Simulation summary

compound & system & theory & remark & change in standard Gibbs free energy at 25 °C [kJ/mol] \\
\hline
aqueous conversion of [Fe(C3H7NO2)(OH)(H2O)4]²⁺ (octahedral, sextet, ligand bound by 1 carboxyl O, protonated at amine N) to [Fe(C3H7NO2)(OH)(H2O)3]²⁺ (trigonal bipyramidal, sextet, ligand bound by 1 carboxyl O, protonated at amine N) & balanced by liquid water; ligand, in any protonation state: β-alaninate & ωB97M-V/SMD//B3LYP-D4 with no outer waters & not checked against measurements & 13.4 \\
aqueous conversion of [Ce(C2H4NO2)(H2O)7]²⁺ (tricapped trigonal prismatic, doublet, ligand bound by 2 carboxyl O) to [Ce(C2H4NO2)(H2O)7]²⁺ (square antiprismatic, doublet, ligand bound by 1 carboxyl O) & ligand, in any protonation state: glycinate & LC-ωPBE-D3(BJ)/SMD//B3LYP-D4 with no outer waters & not checked against measurements & -4.2 \\
aqueous conversion of [CoF2(OH)(H2O)3] (octahedral, singlet) to [CoF2(OH)(H2O)2] (trigonal bipyramidal, quintet) & stoichiometry completed with H₂O(l) & PBE0-D3(BJ)/SMD//B3LYP-D4 with no outer waters & not checked against measurements; a closed shell was kept, though an open one is lower & -50.7 \\
aqueous conversion of [Cu(OH)(H2O)5]²⁺ (octahedral, triplet) to [Cu(OH)(H2O)4]²⁺ (square pyramidal, triplet) & stoichiometry completed with H₂O(l) & PBE0-D3(BJ)/SMD//B3LYP-D4 with no outer waters & not checked against measurements; a ligand is largely a radical, so the oxidation state is only formal & 8.5 \\